Al self-adatom on Al(111) with 25 at.% Co in the outermost layer by transition-state theory on PBEsol (remark: not checked against measurements; a lower route may have been missed; the adatom is partly embedded, or the surface buckles under it; the clean slab's structure differs between functionals; the added element's arrangement is assumed; the prefactor is assumed, and may be tenfold off) → atomic exchange rate per path, adatom with surface atom, at 25 °C 1.9e-08 s⁻¹, atomic exchange rate per path, adatom with surface atom, at 100 °C 0.00026 s⁻¹, atomic exchange rate per path, adatom with surface atom, at 250 °C 13 s⁻¹, atomic exchange rate per path, adatom with surface atom, at 400 °C 5300 s⁻¹
one W atom adsorbed on the Cu(110) slab with an applied equibiaxial tensile strain of 3% by transition-state theory on PBEsol with r2SCAN+rVV10's prefactor (remark: not checked against measurements; the adatom is metastable, as it's lower once it enters or rearranges the surface; functionals disagree on its spin; the prefactor is assumed, and may be tenfold off; only a scale, as the barrier is under 3 kT) → atomic exchange rate per path, adatom with surface atom, at 250 °C 1.3e+11 s⁻¹, atomic exchange rate per path, adatom with surface atom, at 400 °C 2.4e+11 s⁻¹
single nickel atom on the (100) face of molybdenum by transition-state theory on r2SCAN+rVV10 with PBEsol's prefactor (remark: this method missed its lab check on barriers; probably depends on the cell's size; the slab's magnetism may be an artefact; the prefactor is assumed, and may be tenfold off) → atomic exchange rate per path, adatom with surface atom, at 25 °C 3.6e-08 s⁻¹, atomic exchange rate per path, adatom with surface atom, at 100 °C 0.00038 s⁻¹, atomic exchange rate per path, adatom with surface atom, at 250 °C 14 s⁻¹, atomic exchange rate per path, adatom with surface atom, at 400 °C 5000 s⁻¹
isolated Al(ads) on biaxially strained Au(111) (ε = −1.5%, compressive) by transition-state theory on RPBE with r2SCAN+rVV10's prefactor (remark: not checked against measurements; the prefactor is assumed, and may be tenfold off) → atomic exchange rate per path, adatom with surface atom, at 25 °C 9.2e+10 s⁻¹